DFT results

Q: What does r²SCAN give for D024 ZrPd$_{3}$?
A: The resistivity at 300 K with current parallel to a is 16 uOhm cm and the resistivity parallel to c at 300 K is 13 uOhm cm.